Computed values

[HSE12s] Hf2S3Se3V (Cm, no. 8), ultrathin sheet, thickness 1 layer: calculated VBM–CBM gap = 0.0 eV
[HSE06 hybrid DFT] InSc2Se (R-3m, no. 166), (11-20) surface plane, d_slab = 3.6 Å: calculated VBM–CBM gap = 0.0 eV
[HSEsol] BaOsRhP2 (I-4m2): calculated VBM–CBM gap = 0.0 eV
[HSE06 hybrid DFT] Ni2Pt7 (P-31m, no. 162), (11-20) surface plane, d_slab = 4.7 Å: calculated VBM–CBM gap = 0.0 eV
[HSE06 hybrid DFT] Cu4MnTe4 (I-42m, no. 121): calculated VBM–CBM gap = 0.0 eV
[HSE06 hybrid DFT] CuIrS2 (C2/m, no. 12): calculated VBM–CBM gap = 1.4 eV
[HISS] GaRh5Y6 (Immm, no. 71), (001) surface plane, d_slab = 14.5 Å: calculated VBM–CBM gap = 0.0 eV
[HSE06 hybrid DFT] GeNi3Si2, slab model of the (001) surface, approximately 8 Å in thickness, {101}-oriented in the parent tetragonal frame, platinum in place of the outermost nickel: calculated VBM–CBM gap = 0.0 eV
[HSE06 hybrid DFT] RbNa5As2 (Immm), (010) surface, 4.5 Å film: calculated VBM–CBM gap = 0.9 eV
[HSE06 hybrid DFT] Sc3Ir2Co (Cmmm), (010) surface, 6.7 Å film: calculated VBM–CBM gap = 0.0 eV
[r2SCAN meta-GGA] ZrPdSb (Pnma), (001) surface, 7.9 Å film: calculated VBM–CBM gap = 0.0 eV
[HSE12s] Mo3Nb2Ta (Amm2, no. 38), (110) surface plane, d_slab = 7.8 Å: calculated VBM–CBM gap = 0.0 eV
[HSE06 hybrid DFT] Au2Cu (P-62m, no. 189), (10-10) surface plane, d_slab = 19.5 Å: calculated VBM–CBM gap = 0.0 eV
[DFT (PBEsol)] Cd5S4Se (I-4, no. 82): calculated VBM–CBM gap = 0.9 eV
[HSE06+D3(BJ)] C12Ca (P6/mmm, no. 191): calculated VBM–CBM gap = 0.0 eV [measured: C12Ca (simple cubic): band gap 0 eV (a metal, no gap)]
[HSE06 hybrid DFT] Al2NiPd6 (Fmmm, no. 69), (010) surface plane, d_slab = 10.3 Å: calculated VBM–CBM gap = 0.0 eV
[rev-vdW-DF2] Hf2SSe5Zr (Cm, no. 8): calculated VBM–CBM gap = 0.3 eV
[HSE06 hybrid DFT] AlInPd4Pt2 (I4/mmm, no. 139): calculated VBM–CBM gap = 0.0 eV
[HSE06 hybrid DFT] Ir3Co, (100) film, about 8 Å thick, with Ni for the outermost Co: calculated VBM–CBM gap = 0.0 eV
[SCAN+rVV10] BeHg5Te6 (Cm), (010) surface, 20.2 Å film: calculated VBM–CBM gap = 0.3 eV
[HSE06 hybrid DFT] Al2As3Cd3GaSe3 (Cm, no. 8): calculated VBM–CBM gap = 1.7 eV
[DFT (PBEsol)] Ir3Ni (I4/mmm): calculated VBM–CBM gap = 0.0 eV
[HSE06 hybrid DFT] Rh2V (Pnma, no. 62), (100) surface plane, d_slab = 10.3 Å: calculated VBM–CBM gap = 0.0 eV
[rVV10] CuSb2U (P4/nmm, no. 129), (101) surface plane, d_slab = 11.7 Å: calculated VBM–CBM gap = 0.0 eV
[HSE12s] Ag2CuIn4 (C2/m, no. 12), (001) surface plane, d_slab = 5.4 Å: calculated VBM–CBM gap = 0.0 eV
[HISS] W5Ag2 (C2/m), (110) surface, 4.4 Å film: calculated VBM–CBM gap = 0.0 eV
[rev-vdW-DF2] NaO (Immm), (100) surface, 12.5 Å film: calculated VBM–CBM gap = 1.3 eV
[r2SCAN+SOC] Ca5Mg4Sr (P4/mmm, no. 123): calculated VBM–CBM gap = 0.0 eV
[HSE12s] GeIrPr (Pnma, no. 62): calculated VBM–CBM gap = 0.0 eV
[HSE06 hybrid DFT] MoZnInF6 (P312): calculated VBM–CBM gap = 3.6 eV
[mBEEF] Cl4KTl (I41/a, no. 88), (001) surface plane, d_slab = 7.5 Å: calculated VBM–CBM gap = 3.3 eV
[PBEsol+DMFT] Ga5Mn2Ti (I4/mmm, no. 139): calculated VBM–CBM gap = 0.0 eV